Simulation summary

a-Si0.8Al0.2O0.872N0.685 by r2SCAN with HSE06's shift (remark: a learned potential made the glass) → calculated optical gap E_opt from Tauc extrapolation 5.24 eV, refractive index at 633 nm 1.767
a-Si0.95Zr0.05O1.381N0.413 by r2SCAN with HSE06's shift (remark: a learned potential made the glass) → calculated optical gap E_opt from Tauc extrapolation 5.04 eV, refractive index at 633 nm 1.640
a-(Ta2O5)0.439(Al2O3)0.316(TiO2)0.246 by r2SCAN with HSE06's shift (remark: a learned potential made the glass) → calculated optical gap E_opt from Tauc extrapolation 4.56 eV, refractive index at 633 nm 2.000
a-Hf0.87Si0.13O1.797N0.135 by r2SCAN with HSE06's shift (remark: a learned potential made the glass) → calculated optical gap E_opt from Tauc extrapolation 4.79 eV, refractive index at 633 nm 2.081
a-Ga11Ge31Se50S8 by r2SCAN with HSE06's shift (remark: a learned potential made the glass; this method failed a lab check: Tauc gap, between like materials) → calculated optical gap E_opt from Tauc extrapolation 1.44 eV
a-(Al2O3)0.418(SiO2)0.312(ZrO2)0.27 by r2SCAN with HSE06's shift (remark: a learned potential made the glass) → calculated optical gap E_opt from Tauc extrapolation 5.62 eV, refractive index at 633 nm 1.727
a-(PbO)0.545(Nb2O5)0.164(ZrO2)0.242(Bi2O3)0.048 by r2SCAN with HSE06's shift (remark: a learned potential made the glass) → calculated optical gap E_opt from Tauc extrapolation 3.52 eV, refractive index at 633 nm 2.225
amorphous Ge33Te37Se20S10 by r2SCAN with HSE06's shift (remark: a learned potential made the glass; this method failed a lab check: Tauc gap, between like materials) → calculated optical gap E_opt from Tauc extrapolation 0.832 eV
a-Ge30Si38Te32 by r2SCAN with HSE06's shift (remark: a learned potential made the glass; this method failed a lab check: Tauc gap, between like materials) → calculated optical gap E_opt from Tauc extrapolation 0.664 eV
a-(In2O3)0.258(Ga2O3)0.208(Al2O3)0.2(SnO2)0.333 by r2SCAN with HSE06's shift (remark: a learned potential made the glass) → calculated optical gap E_opt from Tauc extrapolation 2.91 eV, refractive index at 633 nm 1.954
a-Ge15Sb16Te62Se7 by r2SCAN with HSE06's shift (remark: a learned potential made the glass; this method failed a lab check: Tauc gap, between like materials) → calculated optical gap E_opt from Tauc extrapolation 0.611 eV
a-(La2O3)0.605(TiO2)0.319(Y2O3)0.076 by r2SCAN with HSE06's shift (remark: a learned potential made the glass) → calculated optical gap E_opt from Tauc extrapolation 4.71 eV, refractive index at 633 nm 2.104
a-Si0.93Zr0.07O0.181N1.213 by r2SCAN with HSE06's shift (remark: a learned potential made the glass) → calculated optical gap E_opt from Tauc extrapolation 3.64 eV, refractive index at 633 nm 2.032
a-Ga17Si24Se59 by r2SCAN with HSE06's shift (remark: a learned potential made the glass; this method failed a lab check: Tauc gap, between like materials) → calculated optical gap E_opt from Tauc extrapolation 2.14 eV
amorphous Ta54La46 oxide by r2SCAN with HSE06's shift (remark: a learned potential made the glass) → calculated optical gap E_opt from Tauc extrapolation 4.98 eV, refractive index at 633 nm 2.064
a-Si0.95B0.05O0.715N0.84 by r2SCAN with HSE06's shift (remark: a learned potential made the glass) → calculated optical gap E_opt from Tauc extrapolation 4.90 eV, refractive index at 633 nm 1.806